- Se1 Sn2 Te1 (P4/mmm): HSE (remark: doubtful: it includes the strain energy of another functional's geometry) alloy formation enthalpy from the Fm-3m parent compounds SnTe and SnSe 21.91 meV per atom
- CaMg5La2 (I4/mmm): r²SCAN V/N 28.8 Å³ per atom
- Hf1 Pt1 S6 Sn1 (P3m1): rVV10 calculated widest gap in the density of states around EF 0.613 eV, calculated gap between the highest occupied and lowest unoccupied levels 0.613 eV
- CdAl4P4Se (R3m), neutral P vacancy (site 3 of 4), 40-atom cell: r²SCAN average outward relaxation of the first-neighbor shell around the defect -0.130 Å, maximum change in position of a host atom 0.335 Å
- CrRh2Te4 (C2/m), (110) surface, 7.5 Å film: GGA-PBEsol specific surface energy 0.78 J m⁻²
- Sc2Zn2Sn (P4/mbm): r²SCAN lattice parameter a 6.802 Å, length of lattice vector c 4.212 Å
- Au3 Cu5 In1 (Imm2): PET-MAD-S 1.6 (machine-learned potential) V/N 14.7 Å³ per atom
- V3Cr4 (R3m), (11-20) surface, 8.1 Å film: HSE near-Fermi-level density of states (DOS, window half-width ≈ 0.2 eV) 0.671 states/eV per atom
- Ca1 Mg1 O16 P4 Sn2 (C2/m): MACE-MPA-0 (machine-learned potential) Voigt–Reuss–Hill shear modulus 48.43 GPa, Hill-averaged Young's modulus 116.9 GPa, ω_max(Γ) of the simulation cell 1168 1/cm, alloy formation enthalpy from the C2/m parent compounds CaSnP2O8 and MgSnP2O8 18.50 meV per atom, Poisson's ratio νH in the Hill approximation 0.207, vL (polycrystal) 5.948 km/s
- Ca1 Ga3 Pd2 (P6/mmm): r²SCAN+D3(BJ)-ATM near-Fermi-level density of states (DOS, window half-width ≈ 0.4 eV) 0.406 states/eV per atom
- Ag9Ga2Sn (P4/mmm), neutral Ag vacancy (site 2 of 4), 24-atom cell, from the pure elements: OFR2 (remark: doubtful: it includes the strain energy of another functional's geometry) energy of formation 0.62 eV
- yttrium sesquiselenide (C2/m), neutral vacancy on the Y sublattice (site 1 of 3), cell size N_atoms = 30: GGA-PBEsol calculated widest gap in the density of states around EF 1.224 eV, calculated gap between the highest occupied and lowest unoccupied levels 0.000 eV
- Al1 Cu2 Ga1 S2 Se2 (C2), Cl on the S site, 25% Cl-doped: r²SCAN+rVV10 calculated widest gap in the density of states around EF 0.322 eV, calculated gap between the highest occupied and lowest unoccupied levels 0.000 eV
- Y2Ag2ZrTiS8 (C2/m): PET-OMat-S (machine-learned potential) V/N 23.1 Å³ per atom
- Ag1 Ir1 Sc2 (Fm-3m), neutral Ag-on-Sc antisite defect, vs. pure elements, 32 atoms/cell: MACE-MPA-0 (machine-learned potential) energy of formation 1.33 eV
- B2 P1 Sb1 (R3m): r²SCAN+D3(BJ) calculated widest gap in the density of states around EF 0.405 eV, calculated gap between the highest occupied and lowest unoccupied levels 0.405 eV